crystal  symmetry  case  theory  surface energy [J/m²]
(10$\bar{1}$7) rhombohedral B4 Mo1 surface  No. 166  -  r²SCAN+rVV10  2.91
(110) chalcopyrite AgInTe$_{2}$ surface  -  -  r2SCAN meta-GGA  0.28
(10$\bar{1}$7) rhombohedral La4 N1 O4 surface  No. 166  -  r²SCAN+rVV10  0.94
(100) monoclinic Al2 Ni10 Y5 surface  No. 8  spin-paired calculation  r2SCAN meta-GGA  1.63
(110) tetragonal Na5 Sb1 Se8 W1 surface  No. 81  -  r²SCAN+rVV10  0.32
(230) orthorhombic In1 Li1 Mg2 Te4 surface  No. 31  -  r²SCAN+rVV10  0.41
(12$\bar{3}$8) rhombohedral Ge1 Mg13 Se7 Te7 surface  No. 146  -  r2SCAN meta-GGA  0.37
(110) tetragonal N1 O1 Sc2 surface  No. 123  -  r2SCAN meta-GGA  1.30